At the DFT-PBEsol level, CoCuAuNi2 in P4mm (biaxially strained by -0.8% in the (001) plane) shows a calculated VBM–CBM gap of 0.00 eV.

According to vdW-DF3-opt1, Ti2Ru4Ni2Al3Si in I4mm has a calculated VBM–CBM gap of 0.00 eV.

At the DFT (r2SCAN) level, HfPtNi2Al4 in R3m (lattice fixed to that of TiPtNi2Al4) shows a calculated VBM–CBM gap of 0.00 eV.

At the DFT (r2SCAN) level, Ba6Bi3N2 in I4/mmm (uniaxially strained by +1% along [110]) shows a calculated VBM–CBM gap of 0.00 eV.

As measured, unstrained NbB (B_f, Cmcm) has a band gap of 0 eV (a metal, no gap). According to DFT (LDA), CrB-type NbB (biaxially strained by +2.25% in the (001) plane) has a calculated VBM–CBM gap of 0.00 eV.

At the hybrid DFT (HSE06) level, La2Pd2Cu in C2/m shows a calculated VBM–CBM gap of 0.00 eV.

At the hybrid DFT (HSE06) level, Ba4AgAuO6 in Cmcm (at p = 20 GPa) shows a calculated VBM–CBM gap of 2.70 eV.

According to DFT (r2SCAN), ZnY2GeN4 in I-42m has a calculated VBM–CBM gap of 1.05 eV.

At the DFT (r2SCAN) level, SrTe3 in P-421m (at p = 2 GPa) shows a calculated VBM–CBM gap of 0.81 eV.

According to hybrid DFT (HSE06), ZrPtSb in Pnma has a calculated VBM–CBM gap of 0.00 eV.

According to DFT (LDA), MnGeSe4 in C2/m (spins antiparallel between neighbouring (001) planes) has a calculated VBM–CBM gap of 0.00 eV.

At the DFT (LDA) level, Nb8Pb in I4/mmm shows a calculated VBM–CBM gap of 0.00 eV.

At the DFT (LDA) level, Au4InSb3 in Cmmm (biaxially strained by +0.75% in the (010) plane) shows a calculated VBM–CBM gap of 0.00 eV.

According to GW (G0W0@HSE06), PtC2O4 in P21/c has a calculated VBM–CBM gap of 4.22 eV.

According to DFT-PBEsol, YbRu2O4 in P2/m (remark: 4f levels left out) has a calculated VBM–CBM gap of 0.00 eV.

At the evGW0@r2SCAN level, C20H10N2 in P-1 (at p = 2 GPa) shows a calculated VBM–CBM gap of 2.24 eV.